We ran HSE06 on CsCu2AuTe2 (No. 12) and found that its calculated smallest direct gap is 1.01 eV.
When Cu$_{2}$SiS$_{3}$ (#36) is calculated with HSEsol, the atomic volume is 17.2 Å^3/atom.
We ran r²SCAN on ThNiSn (#62) and found that its crystal density is 10.35 g/cm^3, its energy relative to competing phases is 145 meV/atom, its atomisation energy per atom is 5.21 eV/atom and its density of states at the Fermi level is 0.36 per eV per atom.
We ran r²SCAN+rVV10 on Hg$_{5}$SCl$_{4}$ (#2) and found that its heat of formation is -0.62 eV/atom.